Compound & Space group & Case & Theory & Mean nearest-neighbour (NN) spacing [Å] & Vertical distance between the film's topmost and bottommost nuclei [Å] & Shortest interatomic distance [Å] \\
\hline
Y6BiSe5 (yttrium bismuth selenide) & C2/m, monoclinic & (010)-oriented surface, 6.1 Å film & r2SCAN meta-GGA & 2.841 & 4.194 & 2.727 \\
Sr2NbO4 (strontium niobium oxide) & I4/mmm, tetragonal & (100)-oriented surface, 6.0 Å film & r2SCAN meta-GGA & 2.118 & 4.055 & 1.940 \\